Simulation summary

DFT-PBE predicts that Ge₃Sn (space group R3m, No. 160) has a lattice constant a of 4.237 Å, a lattice constant c of 20.80 Å, a density of 5.184 g/cm³, a mean distance to the nearest neighbour of 2.548 Å, a shortest distance from Ge to its first shell of neighbours of 2.495 Å and a longest distance from Ge to its first shell of neighbours of 2.687 Å. DFT-PBE gives Co₂Pt₂PdNi (space group C2/m, No. 12) (+0.5% (001) biaxial strain) a lattice constant a of 8.325 Å, a lattice constant b of 3.833 Å, a lattice constant c of 5.287 Å, a density of 13.85 g/cm³, a mean distance to the nearest neighbour of 2.631 Å and a shortest distance from Pt to its first shell of neighbours of 2.627 Å. DFT-PBEsol predicts that zirconium(IV) sulfide (space group P2₁/c, No. 14) (-1.6% (010) biaxial strain) has a lattice constant a of 5.937 Å, a lattice constant b of 6.415 Å, a lattice constant c of 6.193 Å, a density of 4.433 g/cm³, a mean distance to the nearest neighbour of 2.532 Å and a shortest distance from S to its first shell of neighbours of 2.504 Å. Experiment gives unstrained ZrS2 (C6 (CdI2 type), P-3m1) a density of 3.87 g/cm³ (298 K). DFT-PBEsol predicts that CdTe (space group P6422) (-1% uniaxial strain along [0001]) has a lattice constant a of 4.549 Å, a lattice constant c of 10.18 Å, a density of 6.552 g/cm³, a mean distance to the nearest neighbour of 2.838 Å, a shortest distance from Te to its first shell of neighbours of 2.838 Å and a longest distance from Te to its first shell of neighbours of 2.838 Å. In experiments on unstrained CdTe (F-43m), the density is 5.85 g/cm³ (polycrystal, hot-pressed). DFT-PBE gives GaAlNP (space group R3m, No. 160) a lattice constant a of 3.477 Å, a lattice constant c of 17.98 Å, a density of 3.751 g/cm³ and a mean distance to the nearest neighbour of 2.001 Å. DFT-PBE predicts that CrReO₆ (space group P4/mmm, No. 123) (under 2.5 GPa pressure) has a lattice constant a of 3.694 Å, a lattice constant c of 7.372 Å, a density of 5.517 g/cm³, a mean distance to the nearest neighbour of 1.842 Å, a shortest distance from Cr to its first shell of neighbours of 1.847 Å and a longest distance from Cr to its first shell of neighbours of 1.852 Å. DFT-r2SCAN gives HfGeTi2O8 (space group P2) a lattice constant a of 5.368 Å, a lattice constant b of 5.374 Å, a lattice constant c of 5.595 Å, a density of 5.563 g/cm³, a mean distance to the nearest neighbour of 1.921 Å and a β of the conventional cell of 118.6 °. DFT-PBEsol predicts that Ga3AsSb2 (space group I-4m2) (-2.4% uniaxial strain along [001]) has a lattice constant a of 4.261 Å, a lattice constant c of 17.41 Å, a density of 5.544 g/cm³, a mean distance to the nearest neighbour of 2.560 Å, a shortest distance from Ga to its first shell of neighbours of 2.504 Å and a longest distance from Ga to its first shell of neighbours of 2.617 Å. DFT-PBEsol gives Sn₅C₄Ge (space group R3m, No. 160) a lattice constant a of 3.522 Å, a lattice constant c of 50.56 Å, a density of 6.548 g/cm³, a mean distance to the nearest neighbour of 2.233 Å, a shortest distance from Ge to its first shell of neighbours of 2.770 Å and a longest distance from Ge to its first shell of neighbours of 3.087 Å. DFT-PBE predicts that ErCoSb₂ (space group Cmcm, No. 63) has a lattice constant a of 4.439 Å, a lattice constant b of 17.36 Å and a lattice constant c of 9.036 Å. DFT-PBEsol predicts that yttrium scandate (space group R32, No. 155) has a lattice constant a of 5.552 Å, a lattice constant c of 14.48 Å, a density of 4.686 g/cm³ and a mean distance to the nearest neighbour of 2.144 Å. Experimentally, YScO3 (perovskite, Pnma) has a density of 4.931 g/cm³ (from unit-cell volume). DFT-PBE predicts that CoNiSi4 (space group R-3m) (+3% biaxial strain in the (10-10) plane) has a lattice constant a of 3.766 Å, a lattice constant c of 38.52 Å, a density of 4.723 g/cm³, a mean distance to the nearest neighbour of 2.322 Å, a shortest distance from Co to its first shell of neighbours of 2.308 Å and a longest distance from Co to its first shell of neighbours of 2.376 Å. PBE+D3(BJ) gives WMoS₂Se₂ (space group P3m1, No. 156) a lattice constant a of 3.214 Å, a lattice constant c of 12.44 Å, a density of 7.489 g/cm³, a mean distance to the nearest neighbour of 2.448 Å, a shortest distance from W to its first shell of neighbours of 2.413 Å and a longest distance from W to its first shell of neighbours of 2.531 Å. DFT-r2SCAN predicts that A-type yttrium(III) oxide has a lattice constant a of 3.656 Å, a lattice constant c of 5.848 Å, a density of 5.538 g/cm³ and a mean distance to the nearest neighbour of 2.271 Å. When Y2O3 (cubic, Ia-3) is measured, the density is 5.03 g/cm³ (X-ray density). DFT-PBE gives vanadium mononitride (space group P6₃mc, No. 186) (+1% (0001) biaxial strain) a lattice constant a of 3.036 Å, a lattice constant c of 5.427 Å, a density of 4.979 g/cm³, a mean distance to the nearest neighbour of 1.868 Å, a shortest distance from V to its first shell of neighbours of 1.868 Å and a longest distance from V to its first shell of neighbours of 1.946 Å. As measured, unstrained VN (cubic, Fm-3m) has a density of 6.04 g/cm³. DFT-PBEsol predicts that ZrTiSe₄ (space group P4̄m2, No. 115) has a lattice constant a of 4.498 Å, a lattice constant c of 6.506 Å, a density of 5.741 g/cm³, a mean distance to the nearest neighbour of 2.613 Å, a shortest distance from Se to its first shell of neighbours of 2.582 Å and a longest distance from Se to its first shell of neighbours of 3.376 Å. PBE+D3(BJ) gives SnSSe (space group P2/m, No. 10) (+3% uniaxial strain parallel to [001]) a lattice constant a of 5.847 Å, a lattice constant b of 3.737 Å, a lattice constant c of 6.686 Å, a density of 5.222 g/cm³, a mean distance to the nearest neighbour of 2.648 Å and a shortest distance from Se to its first shell of neighbours of 2.707 Å. DFT-PBEsol gives Fe2PtNi (space group Cmmm) (-3% biaxial strain in the (010) plane) a lattice constant a of 4.983 Å, a lattice constant b of 7.544 Å, a lattice constant c of 2.534 Å, a density of 12.74 g/cm³, a mean distance to the nearest neighbour of 2.491 Å and a shortest distance from Fe to its first shell of neighbours of 2.491 Å. DFT-PBE gives W₂Mo₃N₅ (space group P6̄m2, No. 187) a lattice constant a of 2.872 Å, a lattice constant c of 14.40 Å, a density of 11.71 g/cm³, a mean distance to the nearest neighbour of 2.177 Å, a shortest distance from N to its first shell of neighbours of 2.160 Å and a longest distance from N to its first shell of neighbours of 2.241 Å. PBE+U gives Sr₂CuCrF₁₀ (space group P1̄, No. 2) a lattice constant a of 5.703 Å, a lattice constant b of 5.802 Å and a lattice constant c of 8.224 Å. DFT-PBEsol gives Sr2RuNbO6 (space group P4/mmm) a lattice constant a of 5.589 Å, a lattice constant c of 3.966 Å, a density of 6.236 g/cm³ and a mean distance to the nearest neighbour of 2.129 Å. DFT (LDA) gives Pt2S2SeTe (space group Cm) (-3% uniaxial strain along [100]) a lattice constant a of 11.10 Å, a lattice constant b of 3.766 Å, a lattice constant c of 6.422 Å, a density of 9.756 g/cm³, a mean distance to the nearest neighbour of 2.450 Å and a shortest distance from Te to its first shell of neighbours of 2.621 Å. DFT-r2SCAN gives Ti₂TaCo₃ (space group Cm, No. 8) (-2.4% uniaxial strain parallel to [001]) a lattice constant a of 11.33 Å, a lattice constant b of 3.739 Å, a lattice constant c of 7.548 Å, a density of 9.423 g/cm³, a mean distance to the nearest neighbour of 2.447 Å and a shortest distance from Co to its first shell of neighbours of 2.361 Å. DFT-PBEsol gives Ta₂CrC₃ (space group Immm, No. 71) (+2% (001) biaxial strain) a lattice constant a of 3.159 Å, a lattice constant b of 4.458 Å, a lattice constant c of 9.030 Å, a density of 11.75 g/cm³, a mean distance to the nearest neighbour of 2.160 Å and a shortest distance from Ta to its first shell of neighbours of 2.178 Å. DFT-PBE gives Ni₄PbP₁₀ (space group R3m, No. 160) a lattice constant a of 7.068 Å and a lattice constant c of 17.74 Å. PBE+D3(BJ) predicts that Bi₃SbTe₆ (space group Pm, No. 6) (-1.5% (001) biaxial strain) has a lattice constant a of 7.438 Å, a lattice constant b of 4.290 Å, a lattice constant c of 10.55 Å, a density of 7.681 g/cm³, a mean distance to the nearest neighbour of 3.052 Å and a shortest distance from Bi to its first shell of neighbours of 3.029 Å. DFT-r2SCAN gives Ag₅SnPbO₆ (space group P312, No. 149) a lattice constant a of 5.853 Å, a lattice constant c of 6.437 Å, a density of 8.359 g/cm³, a mean distance to the nearest neighbour of 2.156 Å, a shortest distance from Sn to its first shell of neighbours of 2.101 Å and a longest distance from Sn to its first shell of neighbours of 2.101 Å. DFT-PBEsol predicts that β-Si3N4 (space group P63/m) (-2.4% biaxial strain in the (0001) plane) has a lattice constant a of 7.444 Å, a lattice constant c of 2.945 Å, a density of 3.296 g/cm³, a mean distance to the nearest neighbour of 1.710 Å, a shortest distance from N to its first shell of neighbours of 1.705 Å and a longest distance from N to its first shell of neighbours of 1.729 Å. Experimentally, unstrained Si3N4 (β, P63/m) has a = 7.603, c = 2.909 Å and a density of 3200 kg/m³. DFT-PBE gives Ge₂Si₅C₅ (space group Cm, No. 8) (under 4.5 GPa pressure) a lattice constant a of 14.56 Å, a lattice constant b of 3.236 Å, a lattice constant c of 6.607 Å, a density of 3.791 g/cm³, a mean distance to the nearest neighbour of 1.875 Å and a shortest distance from Ge to its first shell of neighbours of 2.011 Å. PBE+D3(BJ) predicts that Te₃O₄ (space group Pmmm, No. 47) (under 6 GPa pressure) has a lattice constant a of 5.366 Å, a lattice constant b of 6.090 Å, a lattice constant c of 8.299 Å, a density of 5.472 g/cm³, a mean distance to the nearest neighbour of 2.062 Å and a shortest distance from Te to its first shell of neighbours of 1.975 Å. DFT-PBE predicts that Zn6SSe3Te2 (space group P3m1) (at 3 GPa) has a lattice constant a of 4.058 Å, a lattice constant c of 19.89 Å, a density of 5.365 g/cm³, a mean distance to the nearest neighbour of 2.442 Å, a shortest distance from Te to its first shell of neighbours of 2.563 Å and a longest distance from Te to its first shell of neighbours of 2.620 Å. DFT-r2SCAN predicts that ScAlO3 (space group Cm) (-0.8% uniaxial strain along [100]) has a lattice constant a of 11.64 Å, a lattice constant b of 3.032 Å, a lattice constant c of 6.336 Å, a density of 3.720 g/cm³, a mean distance to the nearest neighbour of 1.886 Å and a shortest distance from Al to its first shell of neighbours of 1.780 Å. Experiment gives unstrained ScAlO3 (perovskite, Pnma) a density of 4.28 g/cm³.